First-principles data

* gas-phase oxidative addition WCp2 + Cl2 → WCp2Cl2: ωB97X-D3(BJ) net charge on the W atom in reactant 1 by Hirshfeld partitioning 0.20 e, r_Cl–Cl (reacting bond, reactant 2) 1.98 angstrom, MBO(Cl–Cl) for the reacting bond in the second reactant 1.10, Hirshfeld charge of the reacting Cl atom in the second reactant 0 e
* magnesium zinc oxide (MgZnO2) (#26), Pt_Zn center, ordered phase of the alloy: HSE06 distance between Pt and its nearest neighbor O in the +2 charge state 2.01 angstrom, magnitude of the Pt displacement from its lattice site for defect charge +2 0.28 angstrom, distance between Pt and its nearest neighbor O in the +1 charge state 2.05 angstrom, magnitude of the Pt displacement from its lattice site for defect charge +1 0.39 angstrom, distance between Pt and its nearest neighbor O in the 0 charge state 2.06 angstrom, magnitude of the Pt displacement from its lattice site for defect charge 0 0.35 angstrom
* non-defect Ge–Ge bond near the interface of Ge(001) covered by GeO2, 0.8 Å into the Ge from interface 2, at a site bonded to 3 Ge + 1 O, Fermi level at the VBM of Ge: HISS (remark: one site in one model; not checked against measurements) E_f(q = 0) relative to the neutral as-built site 0.00 eV
* gaseous C2F5Br, name: bromopentafluoroethane: G0W0@ωB97X-D3(BJ)//ωB97X-D3(BJ) IE of occupied level 7, numbered from the top with degenerate levels merged 17.7 eV, IE of occupied level 8, numbered from the top with degenerate levels merged 19.2 eV
* interfacial diffusion of S at the Mo(110)/TiN(111) coincidence interface with Ti-terminated TiN, 14:13 heterointerface supercell, azimuthal angle 0.8°, misfit strain of 0.2% and -2.7% accommodated in TiN: PBEsol (remark: the same calculation in r2SCAN missed its lab check; an idealized interface) activation energy Q for diffusion parallel to [-111], incl. any defect formation 2.48 eV, activation energy Q for diffusion parallel to [1-12], incl. any defect formation 2.48 eV, activation energy difference relative to bulk diffusion, along the easiest direction -0.64 eV, Q_gb,min − Q_bulk + E_seg -1.82 eV
* initially bare NiSi(010), in the setting Pnma, whose b is the shortest axis, after adsorbing 10.6 N per nm², reaction 1/2 N2(g) → N(surface), 1.13 nm² cell: RPBE//r2SCAN+rVV10 (remark: not checked against measurements; a rebuilt layer, which a real surface needn't reach; the starting surface has a lower form) average reaction energy from zero to this coverage -0.29 eV, mean ΔE_rxn from 7.1 nm⁻² up to this coverage 0.22 eV
* interstitial N2 in amorphous Ga-Zn-O (Ga:Zn = 1:1), averaged over sites bordering voids: DD-PBE0 + transition-state theory with r2SCAN prefactors (remark: a learned potential made the glass; not checked against measurements; a lower hop is often missed; one hop doesn't show how mobile it is) log10 of the lowest-energy-barrier N2 hop rate per second at 100 °C (charge 0) -8.8, log10 of the lowest-energy-barrier N2 hop rate per second at 250 °C (charge 0) -2.8, log10 of the lowest-energy-barrier N2 hop rate per second at 400 °C (charge 0) 0.5
* gas-phase dissociative electron attachment e⁻ + La(SiMe3)Cl2 → La(SiMe3)Cl⁻ + Cl: B2GP-PLYP-D3(BJ)//ωB97X-D3(BJ) (remark: not checked against measurements) minimum energy thermochemically required for the reaction at 0 K 4.31 eV
* bare Si0.5Ge0.5(100), with buckled dimers (p(2×2)), one impact of a neutral 15 eV Ar atom, incident along the normal, aimed at a point 0.1 Å from the highest Si atom, on a line that passes 0.10 Å from Si 0.9 Å below the top and 1.97 Å from Ge 3.1 Å below the top, slab at 0 K: r2SCAN molecular dynamics (remark: not checked against measurements; not converged with the k-mesh; one trajectory, not a mean) number of the slab's bonds left broken between the atoms that remain, after relaxing 3, number of bonds created between the surviving slab atoms after relaxation 4
* O on C's site near the interface of nitrided SiO2 on the polar faces of 4H-SiC, 3.3 Å into the 4H-SiC from interface 1 (4H-SiC Si face (0001), SiO2 nitrided): r2SCAN (remark: one site in one model; shallow levels aren't counted) stable charge state at the VBM of 4H-SiC 2 e, lowest-formation-energy charge state at the 4H-SiC conduction band minimum 0.00 e
* zircon-type ZrSiO4, K_Si center, Δμ_i = 0 for all elements, relative to the elemental phases: HSE06 (remark: not checked against measurements) formation energy for E_F in the middle of the band gap 11.22 eV, ground-state defect charge for E_F − E_V = E_g/2 -3 e, defect formation energy at the valence band maximum (q = +2) 8.55 eV, defect formation energy at the valence band maximum (q = +1) 10.25 eV, defect formation energy at the valence band maximum (q = 0) 12.46 eV, defect formation energy at the valence band maximum (q = -1) 14.74 eV
* β-Si3N4(0001) slab terminated by 6.0 OH and 6.0 NH per square nanometer of surface, F atom (bonded to B; accepting an H bond from N; one of 2 alike) of intact adsorbed BF3, adsorbed at an areal density of 0.67/nm²: HSE06 ΔSCF on r2SCAN+rVV10 geometries (remark: not checked against measurements; the surface is metastable, as it has a lower form; a bond of the surface opens) F 1s BE shift (reference: F attached to B in BF3 vapor) -4.23 eV